First-principles data

MgAl2SbAsSe4 (P3m1) by r²SCAN => bulk modulus 23 GPa
tetragonal Cu2K2S4Ti(001) (P4_2/mcm) by r²SCAN => ionization potential 2.0 eV
orthorhombic BFN2Sr2 (Pnma) by r²SCAN => formation energy -2.0 eV per atom
monoclinic HNaO (P2_1/c) by r²SCAN+rVV10 => formation energy -1.5 eV per atom [expt.: HNaO (rhombic, Cmcm): formation enthalpy = -425 kJ/mol, or -1.47 eV/atom (298 K)]
monoclinic F15Ti4(10-1) (P2_1) by r²SCAN+U+rVV10 => surface energy 0.2 J/m²
tetragonal Hf5Pd25Te8(001) (I4/m) by r²SCAN => surface energy 0.1 J/m²
Zn6In5GaAs6Te6 (Pmm2) by r²SCAN+rVV10 => shear modulus 28 GPa, Young's modulus 71 GPa
monoclinic Mo2OS3 (Cm) by r²SCAN => theoretical band gap 1.0 eV
hexagonal B9Ru14 (P6_3/mmc) by r²SCAN => volume 11 Å³ per atom
HgCdIn6Ge6Sb2O28 (R-3m), start: r²SCAN by GW (G₀W₀@r²SCAN) => theoretical band gap 2.5 eV
trigonal CsS4ScZn2 (P-3m1) by r²SCAN+rVV10 => formation energy -1.5 eV per atom
CsLiAl3SbTe4 (Pmm2) by optB86b-vdW => net magnetic moment 0.0 μB per atom